First-principles data

Compound & System & Functional & Remark & Harmonic frequency [1/cm] \\
\hline
α-cristobalite SiO2(101) with 4.9 single silanols per nm² & band of the rock of CH3 bonded to C (mixed with the wag of CH2 bonded to C and Mo; the lower in wavenumber of 2 such; one mode per cell) at the reacting site after the step O-MoCl4* + BEt3 → O-MoEtCl3* + BEt2Cl (earlier: MoCl5 binds at O-H and loses Cl as HCl), 1.6 nm² cell & DFT-PBEsol & such values missed their lab check in r2SCAN+rVV10; the product may have lower forms & 849 \\